Simulation summary

* AlN (P63mc), ordered alloy with B on 1 of 2 Al sites, wurtzite structure, neutral AlBN2 cell of symmetry Cm, B fills whole (0001) planes, in shear on (10-10) along [-12-10], other stresses relaxed: r²SCAN (remark: the cell distorts with no load, and only one orientation of that was followed; B has broken a bond, so the cell is no longer wurtzite) distance between the Al-N neighbours that the load stretches most (at 14% shear strain) 1.938 Å, distance between the Al-N neighbours that the load stretches most (at 15.8% shear strain) 1.941 Å, distance between the Al-N neighbours that the load stretches most (at 17.5% shear strain) 1.942 Å